Formula, System, Theory, Remark, Result
β-Si3N4, "Ir interstitial (Ir_i), charge 0, spin 1/2, about C1 symmetry, nucleus: N with 3 Si at 1.75 Å, 2.76 Å from the atom with the most spin", PBEsol on HSE06 geometries, -, isotropic ¹⁴N hyperfine coupling a 6.96 MHz; axial ¹⁴N hyperfine coupling b (A∥ = a + 2b) 2.05 MHz; quadrupole coupling eQVzz/h of ¹⁴N -1.51 MHz; net spin on the atom (in its Voronoi cell) 0.046 electrons
V substituting for W in amorphous W36Si14N50, arithmetic mean over sites, PBEsol on r2SCAN geometries, not checked against measurements; a learned potential made the glass; some hops differ from the host atom's; sites were chosen for an easy hop of the host's atom, binding energy to a neighbouring W vacancy (positive if they attract) -0.14 eV